{"formula": "amorphous HfO2 with 6.7 OH per nm²", "case": "reaction [C5HF6O2]* + HfCl4 → Cl* + [C5HF6O2]HfCl3* at a full inhibitor layer of hexafluoroacetylacetone (enol) (bound by Hhfac + OH* → C5HO2F6* + H2O; 2.5 per nm²), less one molecule per cell,, 1.19 nm² cell, gas at 10 Pa", "xc": "transition-state theory on optB88-vdW//r2SCAN+rVV10", "remark": "not checked against measurements; a lower path may exist; from a constrained structure, not a true saddle; in the adsorbed product the ligand only bridges to the surface; one patch of a glass that a learned potential made; the product can fall back, so it assumes a further step that takes 1 s; the reference layer relaxed to a lower form; the top may be a constrained point on the way into the layer; the top of the way in, as none of the reaction's own was located; with estimated vibrations", "log10 of the net turnover frequency in s⁻¹ at 150 °C, neglecting competing reactions": -3.9, "log10 of the net turnover frequency in s⁻¹ at 250 °C, neglecting competing reactions": -3.3, "log10 of the net turnover frequency in s⁻¹ at 350 °C, neglecting competing reactions": -4.5}
{"formula": "amorphous SiO2 surface with an OH density of 4.1 nm⁻²", "case": "reaction O-H* + TiBr4 → O-TiBr3* + HBr at a full inhibitor layer of (dimethylamino)trimethylsilane (bound by SiMe3(NMe2) + H* → SiC3H9* + C2H7N; 2.8 per nm²), less one molecule per cell,, 1.45 nm² supercell, gas pressure 10 Pa", "xc": "transition-state theory on rev-vdW-DF2//r2SCAN+rVV10", "remark": "not checked against measurements; one patch of a glass that a learned potential made; the slab has a lower form; with estimated vibrations", "Arrhenius activation energy at 400 °C, relative to the adsorbed state [eV]": 0.70, "log k (base 10, k in s⁻¹) for the surface reaction from the adsorbed state at 400 °C": 7.6, "log10 of the reverse rate constant in s⁻¹ at 400 °C": 9.3, "log10 γ (γ = reaction probability per collision) at 400 °C": -6.9}
{"formula": "bare TiN(100) slab", "case": "reaction C4H10N* → C4H9N + H* at a full inhibitor layer of butylamine (bound by BuNH2 → C4H10N* + ½ H2; 5.6 per nm²), surface cell area 1.78 nm²", "xc": "optB88-vdW//r2SCAN+rVV10", "remark": "r2SCAN+rVV10 missed its lab check on layers' densities and losses", "activation energy barrier [eV]": 1.11, "ΔE_rxn to the adsorbed products [eV]": 1.07, "ΔE_rxn to the separated products [eV]": 2.46, "product desorption energy [eV]": 1.40}
{"formula": "clean tungsten (110) surface", "case": "tetrakis(dimethylamido)hafnium adsorbed on a full inhibitor layer of hexanethiol (bound by HexSH → C6H13S* + ½ H2; 6.1 per nm²), surface cell area 1.48 nm²", "xc": "r2SCAN+rVV10", "remark": "not checked against measurements", "ΔE_ads for the molecularly adsorbed state (negative = stable) [eV]": -0.52}